| crystal | system | functional | d_C-Al (new bond, final state) [Å] | d_H-N (new bond, final state) [Å] |
|---|---|---|---|---|
| AlN (000-1) surface, 2×2, Al adatoms, otherwise adsorbate-free | reaction C3H8(g) → CH(CH3)2* + H* (dissociative adsorption; CH(CH3)2 goes to the Al adatom and H to the N rest atom) at an adatom and the nearest rest atom (bare Al and bare N), lateral cell area of 1.00 nm² | r²SCAN+rVV10 | 1.97 | 1.02 |